Simulation summary

HSE gives Pt<sub>5</sub>Au [P4/mmm] (under biaxial strain of +2.4% in the (001) plane) a lowest zone-centre optic mode frequency (negative when imaginary) of 53.44 cm⁻¹.